Computed values

## NbRh in P4/mmm, +2.4% shear deformation between [100] and [001]
HISS results
calculated band gap: 0.00 eV
measured: unstrained NbRh (L1_0, P4/mmm): band gap 0 eV (a metal, no gap)